Calculated properties

indium(III) arsenate (InAsO₄) (I4₁/amd, no. 141) | r2SCAN meta-GGA | directionally averaged hole effective mass (harmonic mean): 3.143 m₀
NiIrTiSc (F-43m, no. 216), (110) surface, 4.4 Å thick | DFT (PBEsol) | average DOS within approximately ±0.2 eV of the Fermi level: 0.984 states/eV per atom